Simulation summary

1. indium tantalate (space group Cmcm, No. 63): HSE06 electron effective mass 0.58 m0